Simulation summary

compound & symmetry & case & functional & remark & formation energy from the elements [eV atom⁻¹] & expt. \\
\hline
Ta2NbWRu4 & P4mm & - & r2SCAN meta-GGA & - & -0.18 & - \\
La2PtO4 & I4/mmm & - & DFT (PBE) & doubtful: it includes the strain energy of another functional's geometry & -2.32 & - \\
InBPAs & Ima2 & - & DFT-LDA & - & 0.12 & - \\
W$_{2}$MoO$_{9}$ & Cmmm & - & DFT (PBEsol) & - & -2.11 & - \\
Mg5S4Se & R3m & - & DFT-LDA & doubtful: it includes the strain energy of another functional's geometry & -1.53 & - \\
SrMg$_{2}$ & I4/mmm & - & optB88-vdW & doubtful: it includes the strain energy of another functional's geometry & -0.05 & SrMg2 (MgZn2 type (C14), P63/mmc): formation enthalpy -21.3 kJ/mol (298 K) \\
Au$_{4}$In & P$\bar{6}$m2 & - & PBE+D4 & doubtful: it includes the strain energy of another functional's geometry & 0.03 & - \\
Cu$_{2}$AuGa & Fm$\bar{3}$m & - & PET-OMat-S (machine-learned potential) & - & -0.08 & - \\
Ni$_{2}$PAsSe$_{6}$ & Cm & - & DFT-LDA & - & -0.12 & - \\
In$_{4}$N$_{3}$P & Pmm2 & - & r2SCAN+D3(BJ) & doubtful: it includes the strain energy of another functional's geometry & -0.11 & - \\
Zr2CTe & P63/mmc & - & r2SCAN meta-GGA & - & -1.09 & - \\
NbGeSiO$_{6}$ & P2 & - & r2SCAN+rVV10 & doubtful: it includes the strain energy of another functional's geometry & -2.35 & - \\
Zr6TiTe2 & P-62m & - & DFT-LDA & - & -0.50 & - \\
SrAg$_{4}$AsBi & R3m & - & DFT (PBEsol) & - & -0.26 & - \\
Fe$_{3}$N$_{4}$ & Fd$\bar{3}$m & - & r2SCAN meta-GGA & doubtful: it includes the strain energy of another functional's geometry & 0.16 & - \\
TaWS$_{3}$Se & P3m1 & - & PET-OMat-S (machine-learned potential) & doubtful: it includes the strain energy of another functional's geometry & -0.85 & - \\
Sn$_{2}$CGe & P$\bar{4}$m2 & - & PET-OMAD-S (machine-learned potential) & - & 0.59 & - \\
In2AlP2Sb & P3m1 & - & DFT (PBEsol) & - & -0.19 & - \\
NiIn2 & P-3m1 & - & r2SCAN meta-GGA & - & 0.08 & - \\
In3AlAs4 & Amm2 & - & PET-MAD-S 1.6 (machine-learned potential) & - & -0.42 & - \\
Ti4MgZnS8 & F-43m & - & MACE-MPA-0 (machine-learned potential) & - & -1.27 & - \\
LiBiTeO$_{6}$ & Imma & - & r2SCAN+D3(BJ)-ATM & - & -1.11 & - \\
NiCu$_{3}$Al$_{3}$ & Cm & - & DFT (PBEsol) & - & -0.31 & - \\
NaSb & P63/mmc & started as NiAs type & DFT (PBE) & - & 0.16 & NaSb (P21/c): formation enthalpy -66.2 kJ/mol, or -0.343 eV/atom \\
MgZnTe2 & P3m1 & - & MACE-MPA-0+D3(BJ) (machine-learned potential) & - & -0.58 & - \\
AuF$_{2}$ & Pbca & - & SevenNet-l3i5 (machine-learned potential) & doubtful: it includes the strain energy of another functional's geometry & -0.89 & - \\
ordered Cd$_{0.625}$Zn$_{0.375}$Te & Cm & - & PET-OMAD-S (machine-learned potential) & - & -0.38 & - \\
Cs4TiSnCl12 & P4/mmm & - & r2SCAN meta-GGA & doubtful: it includes the strain energy of another functional's geometry & -1.96 & - \\
ordered Sr$_{0.5}$Ca$_{0.5}$CuSe$_{2}$ & P4/mmm & - & LAK & doubtful: it includes the strain energy of another functional's geometry & -1.05 & - \\
CuAlBr$_{4}$ & Cmmm & - & PET-OMAD-S+D3(BJ) (machine-learned potential) & - & -0.94 & - \\
CaMnBi$_{2}$ & P4/nmm & - & PET-OMat-S (machine-learned potential) & not the ground state & -0.23 & - \\
Ti$_{2}$CSe$_{2}$ & I4/mmm & - & rVV10 & - & -0.66 & - \\